Compound, Symmetry, System, Method, Remark, Result
NbB2, P6/mmm, "point defect F_i, most stable position, F coordination: 1 B, F source: F2(g)", RPBE on rescaled r2SCAN geometries, "not checked against measurements; the real crystal is probably full of vacancies, unlike this ideal one", solution energy (without zero-point energy) 3.80 eV; solution energy (with zero-point energy from r2SCAN) 3.86 eV
Ni2Si, Pnma, "V_Si–S complex, S adjacent to 9 Ni, relative to the defect-free crystal and gas-phase S2, pure Si as reservoir for the removed Si", RPBE on rescaled r2SCAN geometries, not checked against measurements, solution energy (without zero-point energy) 1.51 eV; solution energy (with zero-point energy from r2SCAN) 1.54 eV
AlMo₃, Pm-3n, "substitutional Bi impurity at the Al site, element-rich limits at μ_i = μ_i(pure element) or where a vacancy formation energy reaches zero, other compounds neglected", DFT (r2SCAN), not checked against measurements, "solution energy (Mo-rich, Bi from bulk Bi) 1.96 eV; solution energy (Al-rich, Bi from bulk Bi) 2.99 eV"
W2C, P-31m, interstitial Cr, optB86b-vdW on r2SCAN geometries, not checked against measurements, solution energy (against bulk Cr) 3.90 eV